At the HSE06+BSE level, LiNbO3-type MgTiO3 (R3c) (-1.5% uniaxial strain along [0001]) shows a binding energy of the lowest direct exciton of 0.838 eV, an energy of the lowest bright exciton of 4.493 eV and a refractive index at 589 nm with excitons of 2.306. In the lab, unstrained MgTiO3 (geikielite (hexagonal), R-3) shows a refractive index of 2.19 (mean index).
According to r²SCAN, Zr3TaC4 (Cmmm) has a density of states within about 0.2 eV of the Fermi level of 0.195 states/eV per atom.
At the revTPSS level, Hf4N (Pm-3m) shows a density of states within about 0.2 eV of the Fermi level of 0.860 states/eV per atom.
At the N12 level, HfTi4Mn (C2/m) shows a density of states within about 0.2 eV of the Fermi level of 0.962 states/eV per atom.